DFT results

[RPBE//r2SCAN+rVV10] clean (001) surface of germanium with 2×1 periodicity, reaction Se (adatom) + Ge (top layer) → Se (top layer) + Ge (adatom) (incorporation of an adatom), in-plane supercell area 2.56 nm² (remark: not checked against measurements): incorporation energy, with negative values meaning that incorporation is favored = -0.19 eV
[r2SCAN + Landauer transport] Si_Al substitution at the Σ5 (310)[001] STGB in Cu3Au-type Al₃Sc, areal solute density 1.89 atoms/nm² (remark: this method missed its lab check on pure metals' clean boundaries; may not be converged): solute-induced increase in specific grain boundary resistance = -0.020 fΩ m², area-normalized resistance = 1.77 fΩ m², R̄ = 50.5 %, areal Landauer conductance = 0.2861 ×10¹⁵ S/m²
[HSE06 hybrid DFT] P on S's site in free-standing monolayer 1T-HfS2 (remark: a lower bound, as the guest's own compounds aren't counted; not checked against measurements): neutral formation energy, Hf-rich, with P from black P = 0.46 eV, neutral formation energy, S-rich, with P from black P = 3.12 eV
[LAK on r2SCAN geometries] amorphous indium gallium zinc oxide with an atomic ratio of In:Ga:Zn = 1:3:2, Ga atom (neighbours O at 1.80, 1.87 and 1.92 Å; nearest metal Ga at 2.95 Å; 1.87 Å from the defect) with the most spin in its sphere at an O vacancy (charge +1; the missing O was bonded to 1 In, 1 Ga and 1 Zn; nearest metals Zn at 1.7 Å, Ga at 1.9 Å, In at 2.6 Å, Ga at 3.0 Å and Ga at 3.0 Å) (remark: a learned potential made the glass; this form is never the stable one in HSE06): s contribution to the local spin moment in the PAW sphere = 0.090 electrons, p-projected spin density integrated over the atomic PAW sphere = 0.098 electrons, spin-up minus spin-down d occupation in the atom's PAW sphere = 0.008 electrons
[r2SCAN meta-GGA] amorphous indium gallium zinc oxide with an atomic ratio of In:Ga:Zn = 3:1:1, O atom (bonded to 2 In and 1 Ga; to 2 In, 1 Ga and 1 Zn without the defect; 2.94 Å from the defect) at an O vacancy (charge 0; the missing O was bonded to 3 In; nearest metals In at 1.7 Å, In at 1.8 Å, In at 2.2 Å, In at 3.2 Å and Ga at 3.6 Å) (remark: not checked against measurements; a learned potential made the glass; with the core hole its sign may differ): O 1s BE shift (initial state only) vs. mean O BE of the defect-free film = 0.52 eV, initial-state contribution to the O 1s binding energy shift, referenced to the same atom with no defect present = 0.12 eV
[PBE0-D3(BJ)] gas-phase reaction SiMe2Cl2 + NH3 → SiMeCl2(NH2) + CH4: reaction enthalpy change, ΔH_rxn (298 K) = -54.4 kJ mol⁻¹, reaction entropy at a temperature of 298 K and a pressure of 1 bar = 3 J/(mol K)
[RPBE//rev-vdW-DF2] the reaction AlCl* → Al* + Cl* on Mo(111) (remark: this method puts whole depositions too far uphill): ΔE of reaction with adsorbates at infinite separation = -0.25 eV
[ωB97M-V//ωB97X-D3(BJ)] gas-phase dissociation InCl2(NHtBu)⁻ → InCl2⁻ + NHtBu (remark: not checked against measurements): energy change on dissociation at 0 K = 1.21 eV
[harmonic transition-state theory on optB88-vdW//rev-vdW-DF2] the reaction Ta(C2H5)Br4* + H* → TaBr4* + C2H6* on Al-terminated Al3Ta(110) (remark: the same calculation in rev-vdW-DF2 missed its lab check on barriers): lg(k_rev/s⁻¹) at 300 °C, site-normalised, unit coverages = -5.0
[r2SCAN meta-GGA] monoclinic HfZrO₄ in Pc, #7, Si substituting for Hf, polar orthorhombic phase, Hf and Zr in alternate (001) planes, charge 0, C1 symmetry, local vibrational mode: the 2nd highest of 3 (remark: its lab check passed, but had no case like this; the structure may be metastable in r2SCAN): harmonic vibrational frequency = 931 cm^-1, ω_harm (defect ²⁸Si → ³⁰Si) = 919 cm^-1, harmonic wavenumber after ¹⁶O → ¹⁸O isotopic substitution of one oxygen atom 1.63 Å from the defect's silicon = 909 cm^-1
[RPBE] solute W atom at the coincidence boundary between the (0001) faces of Ru and Ti, one solute atom per 1.01 nm², with Ti strained 2.2% and 2.2% to fit a 16:13 surface-cell match at 13.9° rotation (remark: the same calculation in r2SCAN missed its lab check; an idealized interface, with no sites tried inside the Ti; the conductor would break within itself first): effect of solute on work of separation, per solute atom, Rice-Wang (positive = cohesion-enhancing, negative = embrittling), Ti-side fracture surface carrying the solute = 2.65 eV
[HSE06 on r2SCAN geometries] Ga₂O₃ with an amorphous structure, Ga atom (neighbours O at 1.80, 1.90 and 1.91 Å; H at 1.92 Å; nearest metal Ga at 2.77 Å; 1.62 Å from the defect) with the most spin in its sphere at an O vacancy holding one H (charge 0; as H on metal; the missing O was bonded to 4 Ga; nearest metals Ga at 1.6 Å, Ga at 2.0 Å, Ga at 2.2 Å, Ga at 2.2 Å and Ga at 3.3 Å) (remark: a learned potential made the glass; it may ionize in a larger cell; this form is never the stable one in HSE06): s contribution to the local spin moment in the PAW sphere = 0.103 electrons, p-projected spin density integrated over the atomic PAW sphere = 0.090 electrons, spin-up minus spin-down d occupation in the atom's PAW sphere = 0.009 electrons
[r2SCAN + Boltzmann transport with a constant mean free path] cubic CuCo₂S₄ in Fd3̄m, #227, geometry optimized at the r²SCAN level (remark: not checked against measurements): three-axis average of the transverse orbital MR at a field-mean free path product of 100 T nm = 0.59 %, three-axis average of the transverse orbital MR at a field-mean free path product of 1000 T nm = 17 %, orbital magnetoresistance with field parallel to current (average of three axes, B times mean free path = 100 T nm) = 0.32 %, orbital magnetoresistance with field parallel to current (average of three axes, B times mean free path = 1000 T nm) = 6.4 %
[r2SCAN meta-GGA] amorphous InGaZnO4 (cooled at 270 K/ps), O atom (bonded to 2 In and 1 Ga; 3.42 Å from the defect) at an O vacancy (charge +2; the missing O was bonded to 1 In, 1 Ga and 1 Zn; nearest metals In at 2.6 Å, Zn at 2.7 Å, Zn at 2.8 Å, Ga at 2.9 Å and In at 3.1 Å) (remark: not checked against measurements; a learned potential made the glass; includes a lasting rearrangement of the glass; without the cell's charged background, about 0.2 eV higher per unit of positive charge; with the core hole its sign may differ): O 1s BE shift (initial state only) vs. mean O BE of the defect-free film = -0.20 eV, initial-state contribution to the O 1s binding energy shift, referenced to the same atom with no defect present = 0.28 eV
[r2SCAN meta-GGA] B in an interstitial site at the commensurate NiAl(110)/3C-SiC(111) interface with Si termination on the SiC side, areal solute density 1/1.16 nm⁻², commensurate 10:14 surface cells, θ = 10.9°, ε(SiC) = 1.4%, -0.6% (remark: not checked against measurements; an idealized interface, with no sites tried inside the SiC; a lower, rearranged form isn't counted; includes a transfer of charge that parted faces wouldn't have): energy to move a solute from an interstitial site in bulk NiAl to the SiC fracture surface (negative if bound) = -3.58 eV
[HSE06 ΔSCF] monoclinic HfO2(001) on amorphous SiO2, O atom (bonded to 1 Si at 1.60 Å and 1 Hf at 1.96 Å with an angle of 131°; 5.5 Å from the defect's centre; 0.6 Å into the amorphous SiO2 from the interface) at interstitial H (charge -1; 0.8 Å into the amorphous SiO2 from the interface) in a stack (remark: atoms' shifts narrowly missed their lab check; one small model of the interface): O 1s core-level shift relative to the same atom in the defect-free structure = -0.23 eV